Calculated properties

compound	space group	case	functional	remark	result
pair of adjacent Se vacancies in the same atomic plane of a freestanding 2H-MoSe2 monolayer	-	-	hybrid DFT (HSE06)	not checked against measurements	association energy for neutral pair from neutral constituents (energy released on pairing) 0.08 eV
anatase-phase TiO2 with 2 Al substituted for Ti and 1 O atom removed in a cell of 16 formula units	-	one quasi-random cell, stress-free, space group P1, the ideal anatase cell's axes a ≤ b	PBEsol on r2SCAN+rVV10 geometries	not checked against measurements	mean Z*aa(Ti) 6.25 e; average Z*bb(Ti) 5.92 e; avg. Ti Born effective charge (BEC, cc component) 5.41 e; mean Z*aa(Al) 3.69 e; average Z*bb(Al) 3.12 e; avg. Al Born effective charge (BEC, cc component) 3.49 e
hydroxylated hexagonal La2O3(0001), with 10.0 OH per nm²	-	N atom (in C9H17N2Zr; bonded to 2 C and Zr; accepting an H bond from O; one of 2 alike) of the adsorbed product of the step O-H* + ZrCp(NMe2)3 → O-Zr(C5H5)(NMe2)2* + HNMe2, coverage 0.83 per nm²	r2SCAN ΔSCF on r2SCAN+rVV10 geometries	its lab check passed, but had no case like this; one of several forms of this termination; the surface is metastable, as it has a lower form; the product may have lower forms; a little less sure, as it converged slowly	N 1s core-level binding energy (CLBE, from the surface's pre-adsorption vacuum level, aligned to one measured peak) 401.08 eV
pristine Mo(110)	-	O atom (bonded to Mo, and to Mo of the surface) of intact adsorbed MoO2Cl2, coverage 0.89 per nm²	PBEsol ΔSCF on r2SCAN+rVV10 geometries	not checked against measurements; partly dissociated, with a bond stretched by over 18%; at best metastable, as a reacted form is lower	O 1s XPS chemical shift referenced to O bonded to Mo in the free MoO2Cl2 molecule after addition of the adsorbate-free surface's work function -3.60 eV
TiN(100) (clean surface)	-	reaction BuCHCH2 → C6H11* + H* (by C-H scission, with the H going to the surface's N; BuCHCH2 = 1-hexene), 1.16 nm² cell	r2SCAN+rVV10	not checked against measurements	ΔE, separated reactants → adsorbed products 0.05 eV
3C-SiC	F-43m	F on C's site, in its lowest form at each charge	hybrid DFT (HSE06)	not checked against measurements	defect relaxation volume in charge state +2 at EF = E_VBM 4.9 Å^3; relaxation volume for q = +2, EF at the CBM 4.1 Å^3; rate of change of the formation energy with equibiaxial tensile strain in (001), charge +2, Fermi level at the top of the valence band -95 meV/%; rate of change of the formation energy with uniaxial-stress tensile strain along [110], q = +2, Fermi energy at the valence band edge, lowest value over orientations -51 meV/%; max ∂E_form/∂ε for [110] uniaxial stress, tension positive, maximum taken over orientations, charge state q = +2, εF = VBM -49 meV/%
Si dangling bond bonded to two O atoms and one Si atom near the interface between SiO2 and Si(001) in model 2	-	0.9 Å into the amorphous SiO2 from interface 1, total charge +1, reaction: Si-H + H on an anion → bare Si + H2	HISS + transition-state theory with a kT/h prefactor	one path at one site in one model; the bonds that change differ from those named; the reactants have a lower arrangement; the same calculation in HSE06 missed its lab check	order of magnitude, log10(k/s⁻¹), of the forward rate with zero-point vibrational energy correction at 125 °C 9.5; order of magnitude, log10(k/s⁻¹), of the forward rate with zero-point vibrational energy correction at 400 °C 11.1
InGaZnO4 (indium gallium zinc oxide)	P2/m	selenium dopant on an oxygen site, with its cations ordered, on the O site with 2 Ga + 2 Zn neighbours at a mean 2.03 Å, net spin 1 μB at charge +3 and 0 μB at charge +2, in a metastable form at charge +3	HISS	one charge is never the lowest (negative U); such values missed their lab check	emission FWHM at 0 K for electron capture in charge state +3 0.49 eV